1. UHg2(10-10) slab [P6/mmm], 13.2 Å thick film: DFT-HSE06 magnetic moment 1.18 μB per atom